Calculated properties

* Sc4Ru3Au (P4/mmm): DFT (r2SCAN) (remark: metallic, and in good metals electrons carry most of the heat) bulk modulus divided by modulus of rigidity 2.43, vl 5.18 km/s, transverse elastic wave velocity vt 2.67 km/s, Debye velocity 2.99 km/s, Debye temperature 346 K, minimum lattice thermal conductivity 0.89 W/mK
* Ag2 F8 Ni1 (P2_1/c, No. 14): r²SCAN+U bulk modulus divided by modulus of rigidity 1.89, vl 3.59 km/s, transverse elastic wave velocity vt 2.00 km/s, Debye velocity 2.23 km/s, Debye temperature 281 K, minimum lattice thermal conductivity 0.76 W/mK
* Al1 Bi1 C2 Sc4 (P-6m2, No. 187): DFT (r2SCAN) (remark: metallic, and in good metals electrons carry most of the heat) bulk modulus divided by modulus of rigidity 1.56, vl 5.94 km/s, transverse elastic wave velocity vt 3.49 km/s, Debye velocity 3.87 km/s, Debye temperature 437 K, minimum lattice thermal conductivity 1.0 W/mK
* Sb3 Sc5 (Pnma, No. 62): DFT (r2SCAN) (remark: metallic, and in good metals electrons carry most of the heat) bulk modulus divided by modulus of rigidity 1.76, vl 5.11 km/s, transverse elastic wave velocity vt 2.91 km/s, Debye velocity 3.23 km/s, Debye temperature 337 K, minimum lattice thermal conductivity 0.74 W/mK
* In1 La8 Sc2 (C2/m, No. 12): DFT (r2SCAN) (remark: metallic, and in good metals electrons carry most of the heat) bulk modulus divided by modulus of rigidity 1.58, vl 3.05 km/s, transverse elastic wave velocity vt 1.79 km/s, Debye velocity 1.98 km/s, Debye temperature 183 K, minimum lattice thermal conductivity 0.35 W/mK
* Ni1 Ru1 S4 (P2_1/c, No. 14): DFT (r2SCAN) bulk modulus divided by modulus of rigidity 1.35, vl 7.00 km/s, transverse elastic wave velocity vt 4.27 km/s, Debye velocity 4.71 km/s, Debye temperature 568 K, minimum lattice thermal conductivity 1.4 W/mK
* Ga2 Mo1 Ni1 O6 (C2/c, No. 15): r²SCAN+U bulk modulus divided by modulus of rigidity 2.79, vl 6.78 km/s, transverse elastic wave velocity vt 3.34 km/s, Debye velocity 3.75 km/s, Debye temperature 499 K, minimum lattice thermal conductivity 1.5 W/mK
* Co5 Cu1 Se8 (F-43m, No. 216): DFT (r2SCAN) (remark: metallic, and in good metals electrons carry most of the heat) bulk modulus divided by modulus of rigidity 2.23, vl 4.82 km/s, transverse elastic wave velocity vt 2.55 km/s, Debye velocity 2.85 km/s, Debye temperature 326 K, minimum lattice thermal conductivity 0.81 W/mK
* Ca1 Ga2 Pt1 Rh1 (P4/nmm, No. 129): DFT (r2SCAN) (remark: metallic, and in good metals electrons carry most of the heat) bulk modulus divided by modulus of rigidity 3.99, vl 4.23 km/s, transverse elastic wave velocity vt 1.83 km/s, Debye velocity 2.07 km/s, Debye temperature 233 K, minimum lattice thermal conductivity 0.63 W/mK
* Ge1 N2 Si1 Ti4 (P-6m2, No. 187): DFT (r2SCAN) (remark: metallic, and in good metals electrons carry most of the heat) bulk modulus divided by modulus of rigidity 1.71, vl 7.88 km/s, transverse elastic wave velocity vt 4.51 km/s, Debye velocity 5.01 km/s, Debye temperature 644 K, minimum lattice thermal conductivity 1.7 W/mK
* V4W3Cr2 (C2/m): DFT (r2SCAN) (remark: metallic, and in good metals electrons carry most of the heat) bulk modulus divided by modulus of rigidity 3.35, vl 5.50 km/s, transverse elastic wave velocity vt 2.54 km/s, Debye velocity 2.86 km/s, Debye temperature 357 K, minimum lattice thermal conductivity 1.0 W/mK
* Cl3 Cs3 O8 S2 Sn2 (C2/m, No. 12): DFT (r2SCAN) bulk modulus divided by modulus of rigidity 2.11, vl 2.96 km/s, transverse elastic wave velocity vt 1.60 km/s, Debye velocity 1.78 km/s, Debye temperature 185 K, minimum lattice thermal conductivity 0.41 W/mK
* Sr2ScGaO5 (Cmc21): DFT (r2SCAN) bulk modulus divided by modulus of rigidity 1.80, vl 5.48 km/s, transverse elastic wave velocity vt 3.09 km/s, Debye velocity 3.44 km/s, Debye temperature 429 K, minimum lattice thermal conductivity 1.1 W/mK
* TmV6Sn6 (P6/mmm): DFT (r2SCAN) (remark: metallic, and in good metals electrons carry most of the heat) bulk modulus divided by modulus of rigidity 1.48, vl 5.46 km/s, transverse elastic wave velocity vt 3.25 km/s, Debye velocity 3.60 km/s, Debye temperature 407 K, minimum lattice thermal conductivity 0.96 W/mK
* Ba4 Ga5 Sn1 Sr1 (P-6m2, No. 187): DFT (r2SCAN) (remark: metallic, and in good metals electrons carry most of the heat) bulk modulus divided by modulus of rigidity 1.39, vl 3.49 km/s, transverse elastic wave velocity vt 2.11 km/s, Debye velocity 2.34 km/s, Debye temperature 223 K, minimum lattice thermal conductivity 0.44 W/mK
* Ca1 Ga4 Ir2 Ru1 (R-3m, No. 166): DFT (r2SCAN) (remark: metallic, and in good metals electrons carry most of the heat) bulk modulus divided by modulus of rigidity 1.88, vl 4.39 km/s, transverse elastic wave velocity vt 2.45 km/s, Debye velocity 2.73 km/s, Debye temperature 318 K, minimum lattice thermal conductivity 0.79 W/mK
* Ga1 In6 Mg5 (Immm, No. 71): DFT (r2SCAN) (remark: metallic, and in good metals electrons carry most of the heat) bulk modulus divided by modulus of rigidity 2.76, vl 3.62 km/s, transverse elastic wave velocity vt 1.79 km/s, Debye velocity 2.01 km/s, Debye temperature 212 K, minimum lattice thermal conductivity 0.50 W/mK
* Ba2 Ga1 In1 O5 (Imma, No. 74): DFT (r2SCAN) bulk modulus divided by modulus of rigidity 2.06, vl 5.37 km/s, transverse elastic wave velocity vt 2.92 km/s, Debye velocity 3.25 km/s, Debye temperature 387 K, minimum lattice thermal conductivity 0.99 W/mK
* MgV6O5F19 (P1): r²SCAN+U+rVV10 bulk modulus divided by modulus of rigidity 1.80, vl 4.02 km/s, transverse elastic wave velocity vt 2.27 km/s, Debye velocity 2.53 km/s, Debye temperature 325 K, minimum lattice thermal conductivity 0.89 W/mK
* W2Mo6Cr (P-3m1): DFT (r2SCAN) (remark: metallic, and in good metals electrons carry most of the heat) bulk modulus divided by modulus of rigidity 1.98, vl 5.97 km/s, transverse elastic wave velocity vt 3.28 km/s, Debye velocity 3.66 km/s, Debye temperature 438 K, minimum lattice thermal conductivity 1.1 W/mK
* Hg3TeS2 (Cc): r²SCAN+rVV10 bulk modulus divided by modulus of rigidity 4.14, vl 3.02 km/s, transverse elastic wave velocity vt 1.29 km/s, Debye velocity 1.46 km/s, Debye temperature 143 K, minimum lattice thermal conductivity 0.34 W/mK
* In1 Sn1 Sr1 (P6_3/mmc, No. 194): DFT (r2SCAN) (remark: metallic, and in good metals electrons carry most of the heat) bulk modulus divided by modulus of rigidity 1.54, vl 3.54 km/s, transverse elastic wave velocity vt 2.09 km/s, Debye velocity 2.31 km/s, Debye temperature 218 K, minimum lattice thermal conductivity 0.43 W/mK
* C9H14O4S (P-1): r²SCAN+rVV10 bulk modulus divided by modulus of rigidity 2.35, vl 3.71 km/s, transverse elastic wave velocity vt 1.93 km/s, Debye velocity 2.16 km/s, Debye temperature 315 K, minimum lattice thermal conductivity 1.0 W/mK
* Mn3 Nb2 Ni1 (P6_3/mmc, No. 194): DFT (r2SCAN) (remark: metallic, and in good metals electrons carry most of the heat) bulk modulus divided by modulus of rigidity 1.43, vl 5.70 km/s, transverse elastic wave velocity vt 3.43 km/s, Debye velocity 3.79 km/s, Debye temperature 466 K, minimum lattice thermal conductivity 1.2 W/mK
* Ir5 Nb1 Ta4 (P4/mmm, No. 123): DFT (r2SCAN) (remark: metallic, and in good metals electrons carry most of the heat) bulk modulus divided by modulus of rigidity 2.55, vl 4.88 km/s, transverse elastic wave velocity vt 2.47 km/s, Debye velocity 2.77 km/s, Debye temperature 329 K, minimum lattice thermal conductivity 0.87 W/mK
* Co2AsP (Pmn21): DFT (r2SCAN) (remark: metallic, and in good metals electrons carry most of the heat) bulk modulus divided by modulus of rigidity 1.81, vl 6.42 km/s, transverse elastic wave velocity vt 3.62 km/s, Debye velocity 4.03 km/s, Debye temperature 520 K, minimum lattice thermal conductivity 1.4 W/mK
* Al2 Pd8 Pt1 (C2/m, No. 12): DFT (r2SCAN) (remark: metallic, and in good metals electrons carry most of the heat) bulk modulus divided by modulus of rigidity 3.48, vl 4.73 km/s, transverse elastic wave velocity vt 2.16 km/s, Debye velocity 2.43 km/s, Debye temperature 296 K, minimum lattice thermal conductivity 0.84 W/mK
* Ag4 F3 S2 (C2/c, No. 15): DFT (r2SCAN) (remark: metallic, and in good metals electrons carry most of the heat) bulk modulus divided by modulus of rigidity 8.88, vl 3.43 km/s, transverse elastic wave velocity vt 1.07 km/s, Debye velocity 1.22 km/s, Debye temperature 145 K, minimum lattice thermal conductivity 0.49 W/mK
* Ba2 Cl2 Co1 O6 Se2 (Pnnm, No. 58): r²SCAN+U bulk modulus divided by modulus of rigidity 2.18, vl 4.31 km/s, transverse elastic wave velocity vt 2.30 km/s, Debye velocity 2.57 km/s, Debye temperature 293 K, minimum lattice thermal conductivity 0.73 W/mK
* C1 Ru1 Sc2 Zn1 (P4/mmm, No. 123): DFT (r2SCAN) (remark: metallic, and in good metals electrons carry most of the heat) bulk modulus divided by modulus of rigidity 1.69, vl 6.64 km/s, transverse elastic wave velocity vt 3.82 km/s, Debye velocity 4.24 km/s, Debye temperature 502 K, minimum lattice thermal conductivity 1.3 W/mK
* AgIn4SnS8 (R3m): DFT (r2SCAN) (remark: metallic, and in good metals electrons carry most of the heat) bulk modulus divided by modulus of rigidity 3.54, vl 4.43 km/s, transverse elastic wave velocity vt 2.01 km/s, Debye velocity 2.26 km/s, Debye temperature 236 K, minimum lattice thermal conductivity 0.58 W/mK
* B33 ZrPd: DFT (r2SCAN) (remark: metallic, and in good metals electrons carry most of the heat) bulk modulus divided by modulus of rigidity 4.02, vl 4.76 km/s, transverse elastic wave velocity vt 2.06 km/s, Debye velocity 2.33 km/s, Debye temperature 259 K, minimum lattice thermal conductivity 0.69 W/mK